{"formula": "BS₅Ta₄", "sg": "C2/m", "xc": "r2SCAN, for the best-conducting or the mean polarisation", "energy of the lowest plasmon for the best-conducting or the mean polarisation [eV]": 1.14}
{"formula": "platinum digermanide", "sg": "Pnnm", "xc": "r2SCAN, for the best-conducting or the mean polarisation", "remark": "above a zero of ε1 at 1.62 eV that is too damped to count", "energy of the lowest plasmon for the best-conducting or the mean polarisation [eV]": 17.33}
{"formula": "La₂NiZn", "sg": "P2₁/m", "xc": "r2SCAN+rVV10, for the best-conducting or the mean polarisation", "energy of the lowest plasmon for the best-conducting or the mean polarisation [eV]": 11.83}
{"formula": "CuLaSi", "sg": "P6₃/mmc", "xc": "r2SCAN, for the best-conducting or the mean polarisation", "remark": "above a zero of ε1 at 0.49 eV that is too damped to count", "energy of the lowest plasmon for the best-conducting or the mean polarisation [eV]": 13.38}
{"formula": "Ni₂Ti₁₃", "sg": "P-1", "xc": "r2SCAN+rVV10, for the best-conducting or the mean polarisation", "energy of the lowest plasmon for the best-conducting or the mean polarisation [eV]": 16.94}
{"formula": "OTi₂Zr", "sg": "Cmmm", "xc": "r2SCAN, for the best-conducting or the mean polarisation", "remark": "above a zero of ε1 at 0.63 eV that is too damped to count", "energy of the lowest plasmon for the best-conducting or the mean polarisation [eV]": 8.37}
{"formula": "MgNbPd₆", "sg": "P4/mmm", "xc": "r2SCAN, for the best-conducting or the mean polarisation", "remark": "above a zero of ε1 at 0.61 eV that is too damped to count", "energy of the lowest plasmon for the best-conducting or the mean polarisation [eV]": 8.94}
{"formula": "Co₆LiY₁₂", "sg": "Im-3", "xc": "r2SCAN, for the best-conducting or the mean polarisation", "remark": "above a zero of ε1 at 0.38 eV that is too damped to count", "energy of the lowest plasmon for the best-conducting or the mean polarisation [eV]": 12.59}
{"formula": "SnTeZr", "sg": "P4/nmm", "xc": "r2SCAN, for the best-conducting or the mean polarisation", "remark": "above a zero of ε1 at 0.77 eV that is too damped to count", "energy of the lowest plasmon for the best-conducting or the mean polarisation [eV]": 16.56}
{"formula": "AlSb₂Ti₅", "sg": "I4/mcm", "xc": "r2SCAN, for the best-conducting or the mean polarisation", "remark": "above a zero of ε1 at 1.68 eV that is too damped to count", "energy of the lowest plasmon for the best-conducting or the mean polarisation [eV]": 17.73}
{"formula": "Mo₃Ti₅", "sg": "C2/m", "case": "wavelength: 633, thickness: 10", "xc": "r2SCAN+rVV10, for the best-conducting or the mean polarisation", "remark": "above a zero of ε1 at 2.24 eV that is too damped to count", "energy of the lowest plasmon for the best-conducting or the mean polarisation [eV]": 9.99}
{"formula": "CdNi₂Sc₆", "sg": "Immm", "case": "wavelength: 210, thickness: 10", "xc": "r2SCAN, for the best-conducting or the mean polarisation", "remark": "above a zero of ε1 at 0.54 eV that is too damped to count", "energy of the lowest plasmon for the best-conducting or the mean polarisation [eV]": 13.01}
{"formula": "Rh₅Zr₃", "sg": "Cmcm", "xc": "r2SCAN, for the best-conducting or the mean polarisation", "remark": "above a zero of ε1 at 0.37 eV that is too damped to count", "energy of the lowest plasmon for the best-conducting or the mean polarisation [eV]": 10.88}
{"formula": "Pd2InTe", "sg": "P-6m2", "xc": "r2SCAN, for the best-conducting or the mean polarisation", "remark": "above a zero of ε1 at 1.54 eV that is too damped to count", "energy of the lowest plasmon for the best-conducting or the mean polarisation [eV]": 9.23}
{"formula": "ScSnTi₂", "sg": "Cmcm", "xc": "r2SCAN, for the best-conducting or the mean polarisation", "remark": "above a zero of ε1 at 0.39 eV that is too damped to count", "energy of the lowest plasmon for the best-conducting or the mean polarisation [eV]": 15.51}
{"formula": "NdNi₂Si₂", "sg": "I4/mmm", "xc": "r2SCAN+rVV10, for the best-conducting or the mean polarisation", "remark": "above a zero of ε1 at 2.13 eV that is too damped to count", "energy of the lowest plasmon for the best-conducting or the mean polarisation [eV]": 16.25}
{"formula": "Nb₄W₅", "sg": "I4/mmm", "xc": "r2SCAN, for the best-conducting or the mean polarisation", "remark": "above a zero of ε1 at 2.40 eV that is too damped to count", "energy of the lowest plasmon for the best-conducting or the mean polarisation [eV]": 14.66}
{"formula": "α-PTa₃", "xc": "r2SCAN, for the best-conducting or the mean polarisation", "remark": "above a zero of ε1 at 0.88 eV that is too damped to count", "energy of the lowest plasmon for the best-conducting or the mean polarisation [eV]": 22.43}
{"formula": "FeV₃", "sg": "Pm-3n", "case": "wavelength: 633, thickness: 10", "xc": "PBEsol, for the best-conducting or the mean polarisation", "remark": "above a zero of ε1 at 0.69 eV that is too damped to count", "energy of the lowest plasmon for the best-conducting or the mean polarisation [eV]": 11.11}
{"formula": "Bi₂CaPd", "sg": "P4/nmm", "xc": "r2SCAN, for the best-conducting or the mean polarisation", "remark": "above a zero of ε1 at 2.76 eV that is too damped to count", "energy of the lowest plasmon for the best-conducting or the mean polarisation [eV]": 12.99}
{"formula": "CrB-type ScSi", "sg": "Cmcm", "xc": "r2SCAN, for the best-conducting or the mean polarisation", "remark": "above a zero of ε1 at 1.55 eV that is too damped to count", "energy of the lowest plasmon for the best-conducting or the mean polarisation [eV]": 16.32}
{"formula": "κ-FeHf₉Mo₄", "xc": "r2SCAN, for the best-conducting or the mean polarisation", "remark": "above a zero of ε1 at 1.01 eV that is too damped to count", "energy of the lowest plasmon for the best-conducting or the mean polarisation [eV]": 19.30}
{"formula": "Hf₂RbSe₆", "sg": "Immm", "case": "wavelength: 633, thickness: 10", "xc": "r2SCAN+rVV10, for the best-conducting or the mean polarisation", "remark": "above a zero of ε1 at 2.74 eV that is too damped to count", "energy of the lowest plasmon for the best-conducting or the mean polarisation [eV]": 14.62}
{"formula": "D03 Fe₃Ga", "xc": "r2SCAN, for the best-conducting or the mean polarisation", "remark": "above a zero of ε1 at 1.44 eV that is too damped to count", "energy of the lowest plasmon for the best-conducting or the mean polarisation [eV]": 16.21}
{"formula": "Mn5Co6Al", "sg": "Cmmm", "xc": "r2SCAN, for the best-conducting or the mean polarisation", "remark": "above a zero of ε1 at 1.44 eV that is too damped to count", "energy of the lowest plasmon for the best-conducting or the mean polarisation [eV]": 16.24}
{"formula": "Mn₃SiW₂", "sg": "P6₃/mmc", "xc": "r2SCAN, for the best-conducting or the mean polarisation", "remark": "above a zero of ε1 at 1.02 eV that is too damped to count", "energy of the lowest plasmon for the best-conducting or the mean polarisation [eV]": 23.43}
{"formula": "KNb2S4", "sg": "Imm2", "case": "wavelength: 1240, thickness: 10", "xc": "r2SCAN, for the best-conducting or the mean polarisation", "energy of the lowest plasmon for the best-conducting or the mean polarisation [eV]": 0.90, "photon energy at which transitions between bands give an ε2 of 1 for the best-conducting or the mean polarisation [eV]": 2.14}
{"formula": "scandium monotelluride", "sg": "P6₃/mmc", "xc": "r2SCAN+rVV10, for the best-conducting or the mean polarisation", "remark": "above a zero of ε1 at 2.07 eV that is too damped to count", "energy of the lowest plasmon for the best-conducting or the mean polarisation [eV]": 16.64}
{"formula": "Cr3AlC2", "sg": "P63/mmc", "xc": "r2SCAN, for the best-conducting or the mean polarisation", "remark": "above a zero of ε1 at 1.63 eV that is too damped to count", "energy of the lowest plasmon for the best-conducting or the mean polarisation [eV]": 12.92}
{"formula": "Ga₂SZr₄", "sg": "Pbam", "xc": "r2SCAN, for the best-conducting or the mean polarisation", "remark": "above a zero of ε1 at 1.67 eV that is too damped to count", "energy of the lowest plasmon for the best-conducting or the mean polarisation [eV]": 17.23}
{"formula": "YPt5Al2", "sg": "I4/mmm", "xc": "r2SCAN, for the best-conducting or the mean polarisation", "remark": "above a zero of ε1 at 0.79 eV that is too damped to count", "energy of the lowest plasmon for the best-conducting or the mean polarisation [eV]": 16.20}
{"formula": "B₂Co₅Sc₂Ti", "sg": "P4/mbm", "xc": "r2SCAN+rVV10, for the best-conducting or the mean polarisation", "remark": "above a zero of ε1 at 1.06 eV that is too damped to count", "energy of the lowest plasmon for the best-conducting or the mean polarisation [eV]": 15.53}